Within DFT (r2SCAN), KCaF3 fluoroperovskite [Pm-3m] is found to have an n-type DOS effective mass of 0.57 m_e, an electron effective density of states (Nc) at room temperature of 1.1e+19 cm^-3, an energy separation between the two lowest conduction bands of 2.65 eV, an effective mass of holes of 5.0 m_e, a m*_DOS,h of 17 m_e and an effective density of states at the valence band edge at room temperature of 1.8e+21 cm^-3.
Within r²SCAN+rVV10, Ba2CaO2I2 [I4/mmm] is found to have an n-type DOS effective mass of 0.93 m_e, an electron effective density of states (Nc) at room temperature of 2.2e+19 cm^-3, an energy separation between the two lowest conduction bands of 0.00 eV, an effective mass of holes of 1.6 m_e, a m*_DOS,h of 3.1 m_e and an effective density of states at the valence band edge at room temperature of 1.4e+20 cm^-3.
Within r²SCAN+rVV10, C18H16F4N2 [P-1] is found to have an n-type DOS effective mass of 7.1 m_e, an electron effective density of states (Nc) at room temperature of 4.8e+20 cm^-3, an energy separation between the two lowest conduction bands of 0.04 eV, an effective mass of holes of 5.6 m_e, a m*_DOS,h of 6.1 m_e and an effective density of states at the valence band edge at room temperature of 3.7e+20 cm^-3.
Within r²SCAN+rVV10, RbNbBr6 [F-43m] is found to have an n-type DOS effective mass of 5.5 m_e, an electron effective density of states (Nc) at room temperature of 3.3e+20 cm^-3, an energy separation between the two lowest conduction bands of 0.00 eV, an effective mass of holes of 1.6 m_e, a m*_DOS,h of 6.7 m_e and an effective density of states at the valence band edge at room temperature of 4.3e+20 cm^-3.